First-principles data

According to r2SCAN, tetragonal GeRh2SiSr2 in #99 (under biaxial strain of -2% in the (001) plane) has an average DOS within approximately ±0.2 eV of the Fermi level of 0.484 states/eV per atom and an average in-plane normal stress (+ tensile, − compressive) of -2.954 GPa. According to PBEsol, monoclinic C2Si7Sn in #8 (+1.6% (001) biaxial strain, out-of-plane dimension fixed) has an average DOS within approximately ±0.2 eV of the Fermi level of 0.057 states/eV per atom, an E_strained − E_unstrained of 6.787 meV atom⁻¹ and an average in-plane normal stress (+ tensile, − compressive) of 3.954 GPa. At the SCAN+rVV10 level, Pb2GeSiP4 in I-4 (on the lattice of Hg2GeSiP4) shows an average DOS within approximately ±0.2 eV of the Fermi level of 0.274 states/eV per atom. At the PBEsol level, Ti2Fe3Al in P4/mmm (+1% uniaxial strain along [001]) shows an average DOS within approximately ±0.2 eV of the Fermi level of 0.969 states/eV per atom, an E_strained − E_unstrained of 1.002 meV atom⁻¹ and an axial stress under uniaxial loading (tensile positive) of 3.018 GPa. According to WC, tetragonal palladium lead arsenide (Pd5PbAs) in #123 has an average DOS within approximately ±0.2 eV of the Fermi level of 0.453 states/eV per atom. At the LDA level, monoclinic Ir-Ni-Cu-Al compound IrNiCu3Al5 in #8 shows an average DOS within approximately ±0.2 eV of the Fermi level of 0.312 states/eV per atom. According to r²SCAN+rVV10, tetragonal Lu-Pd-Ni compound Lu3PdNi2 in #123 (+2% (100) biaxial strain, out-of-plane dimension fixed) has an average DOS within approximately ±0.2 eV of the Fermi level of 0.596 states/eV per atom, an E_strained − E_unstrained of 10.97 meV atom⁻¹ and an average in-plane normal stress (+ tensile, − compressive) of 4.692 GPa. According to PBEsol+D3, trigonal As2Ga3P in #164 has an average DOS within approximately ±0.2 eV of the Fermi level of 0.450 states/eV per atom. At the LDA level, tetragonal Ti-Mn-Co compound TiMnCo2 in #123 shows an average DOS within approximately ±0.2 eV of the Fermi level of 0.772 states/eV per atom, a ⟨v_F⟩ of 3.001 10⁵ m/s, a spin polarisation of the electronic states near the Fermi level of -17.06 %, a highest spin moment of any atom of 2.619 Bohr magnetons, a magnetocrystalline anisotropy per atom (positive favours an easy axis over an easy plane) of -0.002 meV atom⁻¹ and a volumetric magnetocrystalline anisotropy K_mc (positive for easy axis, negative for easy plane) of -0.034 MJ/m³. According to r2SCAN, monoclinic Ag-Cu-Sn compound AgCu2Sn5 in #8 has an average DOS within approximately ±0.2 eV of the Fermi level of 0.377 states/eV per atom. At the PBEsol level, tetragonal Fe-Pd-Co compound FePd2Co5 in #139 (under 1.5 GPa) shows an average DOS within approximately ±0.2 eV of the Fermi level of 1.093 states/eV per atom, a spin polarisation of the electronic states near the Fermi level of -68.85 % and a highest spin moment of any atom of 2.498 Bohr magnetons. According to r2SCAN, tetragonal Mg-Y-Ga compound Mg3Y4Ga in #123 (under biaxial strain of +1.5% in the (001) plane) has an average DOS within approximately ±0.2 eV of the Fermi level of 0.892 states/eV per atom, an E_strained − E_unstrained of 2.293 meV atom⁻¹ and an average in-plane normal stress (+ tensile, − compressive) of 0.988 GPa. At the PBEsol level, trigonal Ni-Co-Pd compound NiCo2Pd in #156 shows an average DOS within approximately ±0.2 eV of the Fermi level of 0.937 states/eV per atom, a ⟨v_F⟩ of 3.361 10⁵ m/s, a spin polarisation of the electronic states near the Fermi level of -61.14 %, a highest spin moment of any atom of 1.720 Bohr magnetons, a μ_orb of the most magnetic element of 0.083 Bohr magnetons and a Voigt–Reuss–Hill shear modulus of 95.92 GPa. According to HSE06, Hf4Sb2AsP in P-3m1 has an average DOS within approximately ±0.2 eV of the Fermi level of 0.171 states/eV per atom. At the v2-sregTM level, trigonal hafnium tantalum selenide (HfTaSe4) in #164 (at the lattice parameters of TaPtSe4) shows an average DOS within approximately ±0.2 eV of the Fermi level of 0.413 states/eV per atom. At the HSEsol level, MgAuSb in F-43m (+1% biaxial strain in the (001) plane) shows an average DOS within approximately ±0.2 eV of the Fermi level of 0.098 states/eV per atom, an E_strained − E_unstrained of 1.249 meV atom⁻¹ and an average in-plane normal stress (+ tensile, − compressive) of 0.929 GPa.